MgCu2(100)/ZrSiS(001) by r2SCAN+rVV10 → work per unit area to separate the interface into two free surfaces 1.46 J/m2, closest atomic contact across the interface 2.38 Å, work function difference (MgCu2 minus ZrSiS) -0.55 eV